* CrB-type BaPb in Cmcm, (001) surface, 7.2 Å film: GGA-PBEsol work function Φ 2.8 eV
* VF$_{2}$ (vanadium(II) fluoride) in P4$_{2}$/mnm, no. 136, neutral H interstitial defect (H$_{i}$), V-rich case, periodic cell with 24 atoms: GGA-PBE formation enthalpy 1.1 eV
* LaSbTe in P4/nmm, (100) surface, 8.8 Å film: GGA-PBE conduction band minimum below the vacuum level 4.2 eV
* FeCo$_{3}$ in Pm$\bar{3}$m, no. 221, (111)-oriented surface, t$_{film}$ = 8.0 Å: vdW-DF-cx (remark: doubtful: it includes the strain energy of another functional's geometry) specific surface energy 2.9 J/m2
* ordered ScIn$_{0.5}$Al$_{0.5}$O$_{3}$ in R3, no. 146, Mo-on-In substitution (MoIn), 1 in every 4 substituted: GGA-PBE lattice parameter a 5.271 angstrom, unit-cell parameter c 14.12 angstrom, average nearest-neighbor distance at the 6-coordinate dopant site 2.139 angstrom, change in cell volume per atom -0.854 %
* ZnLa2P2Te in P-6m2, (11-20) surface, 9.2 Å film: RPBE (remark: doubtful: it includes the strain energy of another functional's geometry) specific surface energy 0.5 J/m2
* MnTaSe$_{2}$Te$_{2}$ in P$\bar{6}$m2, no. 187, Mg-on-Mn substitution (MgMn), 1 in every 4 substituted: rVV10 (remark: not the ground state) substitutional energy 0.0 eV
* CaF2-type nickel disilicide, (111)-oriented surface, t$_{film}$ = 12.4 Å: GGA-PBE (remark: doubtful: it includes the strain energy of another functional's geometry) specific surface energy 1.0 J/m2